Calculated properties

| Crystal | Symmetry | Case | Functional | Remark | Result |
|---|---|---|---|---|---|
| InPS3Se | P1, No. 1 | chlorine at the sulfur position (ClS) (site 2 of 3), 1 in 18 | PBEsol | - | net spin magnetic moment per cell 1 μ_B; largest single-site spin moment (m_max) 0.213 μ_B |
| BaPbF6 | R-3m, No. 166 | neutral fluorine-site vacancy (VF), 24-atom cell | r2SCAN+rVV10 | - | net spin magnetic moment per cell 1 μ_B; largest single-site spin moment (m_max) 0.169 μ_B |
| NbSe2ICl | P-1, No. 2 | neutral chlorine-site vacancy (VCl), 30-atom cell | r2SCAN+D3(BJ) | - | net spin magnetic moment per cell 1 μ_B; largest single-site spin moment (m_max) 0.714 μ_B |
| Sr2La2O5 | Cmce, No. 64 | barium at the lanthanum position (BaLa), 1 in 8 | PBEsol | doubtful: the moment doesn't fit the electron count, so bands are partly filled on this k-mesh | net spin magnetic moment per cell 0.538 μ_B; largest single-site spin moment (m_max) 0.060 μ_B |
| hexagonal delafossite ScCuO2 | - | gadolinium at the scandium position (GdSc), 1 in 8 | r²SCAN | - | net spin magnetic moment per cell 7 μ_B; largest single-site spin moment (m_max) 6.733 μ_B |
| Ruddlesden-Popper Sr2TiO4 | - | molybdenum at the titanium position (MoTi), 1 in 5 | r²SCAN | doubtful: the moment doesn't fit the electron count, so bands are partly filled on this k-mesh | net spin magnetic moment per cell 1.778 μ_B; largest single-site spin moment (m_max) 0.963 μ_B |
| CdIn2O4 | I41/amd, No. 141 | niobium at the indium position (NbIn), 1 in 8 | PBEsol | doubtful | net spin magnetic moment per cell 0.157 μ_B |
| hafnon (HfSiO4) | - | iridium at the silicon position (IrSi), 1 in 8 | MS-B86bl | - | net spin magnetic moment per cell 0.999 μ_B; largest single-site spin moment (m_max) 0.646 μ_B |